Computed values

scalar-relativistic r²SCAN gives a single gas-phase pair of neutral N and Kr atoms (lab energies for Kr on stationary N, classical scattering off the repulsive wall of the lowest electronic state found) (remark: not checked against measurements) a nuclear stopping cross-section S_n(E) at E = 698 eV of 445 eV Å², a nuclear stopping cross-section S_n(E) at E = 2095 eV of 776 eV Å², a nuclear stopping cross-section S_n(E) at E = 6983 eV of 1180 eV Å² and a nuclear stopping cross-section S_n(E) at E = 20948 eV of 1540 eV Å².
LAK on r²SCAN geometries predicts that a Zn atom (bonded to 4 O; 3.67 Å from the defect) at interstitial H (charge +1; as a hydroxyl; nearest metals Zn at 2.2 Å, Ga at 2.5 Å, Ga at 2.8 Å, Zn at 2.8 Å and In at 3.0 Å) in non-crystalline In–Ga–Zn oxide with [In]:[Ga]:[Zn] = 3:1:2 (remark: such values missed their lab check; a learned potential made the glass; the sign means little, as η is near 1) has a ⁶⁷Zn NQCC (C_Q) of 21.4 MHz.
transition-state theory with Eckart tunneling on CCSD(T)//ωB97X-D3(BJ) predicts that the gas-phase oxidative addition CoCp(CO) + CH3OH → CoH(CH3O)Cp(CO) (remark: the same calculation in ωB97M-V missed its lab check on rates; needs a change of spin, so may be far slower; may be far slower at low pressure; its basis overbinds saddles with such heavy atoms, so the barrier is probably too low) has a singlet-channel log₁₀[k_∞(100 °C)/(cm³ molecule⁻¹ s⁻¹)] of -20.5, a singlet-channel log₁₀[k_∞(200 °C)/(cm³ molecule⁻¹ s⁻¹)] of -19.4, a singlet-channel log₁₀[k_∞(300 °C)/(cm³ molecule⁻¹ s⁻¹)] of -18.7 and a singlet-channel log₁₀[k_∞(400 °C)/(cm³ molecule⁻¹ s⁻¹)] of -18.2.
DFT-LDA predicts that polar orthorhombic (Pca21) HfO2 with Gd on 12.5% of the cation sites and compensating vacancies on 3.12% of the O sites ((001) film at -2% biaxial strain, one quasi-random Hf28Gd4O62 cell) (remark: not checked against measurements) has a mean static k value at fixed strain of 21.7, an out-of-plane static relative permittivity of the film, strain-clamped of 24.3, a one third of the trace of the optical dielectric tensor of 5.05, a low-frequency dielectric constant along [100], the long axis, at constant strain of 19.0, a static relative permittivity ε_r along the b axis at constant strain of 21.8 and a κ along the polar axis c (static, fixed strain) of 24.3.
GGA-PBEsol gives the close-packed B-type step (triangular microfacet) on the (111) surface of Al3Sc (L12 structure, unreconstructed, one layer high, from the vicinal (221) surface with terraces 8.3 Å wide, lowest-energy edge termination in PBEsol at midway chemical potentials, whose least coordinated atom is Sc with 7 neighbours, with 0.33 more Sc atoms per period than the crystal and its terraces would have) (remark: the same calculation in r2SCAN+rVV10 missed its lab check) a step formation energy per period at chemical potentials midway between the elemental limits of 626 meV, a step formation energy β per unit length (chemical potentials halfway between the elemental limits) of 108.6 meV/Å, a step energy per repeat unit under Al-rich conditions (Δμ_Al = 0 relative to elemental Al) of 939 meV and a step energy per repeat unit under Sc-rich conditions (Δμ_Sc = 0 relative to elemental Sc) of 312 meV.
r2SCAN meta-GGA predicts that amorphous TaC with one Ta atom replaced by Ir (site-averaged) (remark: a learned potential made the glass) has a Bader charge of Ir of -0.21 e, a volume assigned to iridium by Bader partitioning of the charge density of 18.1 Å3, a magnetic moment per Ir atom of 0.0 μ_B and a distance from Ir to its nearest neighbor of 2.10 Å.
r²SCAN-D4//ωB97X-D3(BJ) gives the gas-phase dissociation Ru(CO)4(SMe2) → Ru(CO)3(SMe2) + CO (remark: not checked against measurements) a bond dissociation energy D_0 of 1.36 eV.
transition-state theory on r²SCAN+rVV10 gives aniline adsorbed on a-SiO2 (F coverage: 4.1 nm⁻²) (1.45 nm² supercell) (remark: not checked against measurements; one patch of a glass that a learned potential made; the slab has a lower form) an Arrhenius activation energy for molecular desorption (250 °C) of 0.59 eV, a log₁₀ of the Arrhenius prefactor for desorption of the intact molecule, in s⁻¹, at 250 °C of 17.0, a log10 of the rate coefficient for molecular desorption in s⁻¹ at 150 °C of 10.0, a log10 of the rate coefficient for molecular desorption in s⁻¹ at 250 °C of 11.3, a log10 of the rate coefficient for molecular desorption in s⁻¹ at 350 °C of 12.2 and a log10 of the rate coefficient for molecular desorption in s⁻¹ at 450 °C of 12.8.